Simulation summary

| Crystal | Space group | Case | Method | Surface energy per unit area [J/m^2] |
|---|---|---|---|---|
| In3P2As | Imm2 | (100) surface, 4.2 Å film | PET-OMat-S (machine-learned potential) | 0.43 |